Calculated properties

At the DFT-PBEsol level, MgCuNiIn in F-43m shows an energy of formation of -0.2 eV/atom.
At the OFR2 level, CaYB2Se6 in R-3 shows an energy of formation of -0.8 eV/atom.
According to DFT-PBEsol, Ti2NiZn5 in I4/mmm (-0.5% biaxial strain in the (110) plane) has a density of states within about 0.2 eV of the Fermi level of 0.681 states/eV per atom, an energy relative to the unstrained cell of 0.235 meV/atom and a mean in-plane stress, positive in tension of -0.581 GPa.
At the DFT-r2SCAN level, Zr4C3 in R-3m shows an elastic constant C33 of 298.4 GPa, an elastic constant C44 of 57.27 GPa, a Poisson's ratio (Hill average) of 0.253, a longitudinal speed of sound in a polycrystal of 6.776 km/s, a transverse speed of sound in a polycrystal of 3.896 km/s and an elastic Debye temperature of 522.7 K.
At the DFT-PBEsol level, Sr2MgS3 in P-3m1 shows a lowest optical phonon at the zone centre (negative if imaginary) of 91.14 cm⁻¹, a mean electronic relative permittivity of 5.240, a long-wavelength refractive index (mean over directions) of 2.289 and a birefringence (extraordinary less ordinary index) of 0.012.
At the TASK level, Mo2SnS6 in P3m1 (remark: doubtful: the gap is so narrow that the bands may be inverted) shows a hole mass (harmonic mean over directions) of 0.656 m_e.
At the AM05 level, TiCu2Al in Fm-3m shows an elastic constant C44 of 113.2 GPa, a Poisson's ratio (Hill average) of 0.304, a longitudinal speed of sound in a polycrystal of 6.094 km/s, a transverse speed of sound in a polycrystal of 3.233 km/s and an elastic Debye temperature of 454.7 K.
At the DFT-r2SCAN level, YMnIn in C2/m shows a bulk modulus of 82 GPa.
At the DFT-HSE06 level, AgCu2GaTe4 in I-42m (+2% biaxial strain in the (001) plane, other dimensions held) shows a density of states within about 0.2 eV of the Fermi level of 0.542 states/eV per atom.
According to LAK, ZrFePt4 in F-43m has a net moment of 0.5 μB/atom.
At the DFT-PBEsol level, InGaS3 in P61 (biaxially strained by +2% in the (0001) plane) (remark: doubtful: two programs disagree under PBEsol) shows a hole mass (harmonic mean over directions) of 1.678 m_e.
According to DFT-HSE06, CuGePS in R3m (remark: without LO-TO splitting) has a top optical phonon of 426 cm-1.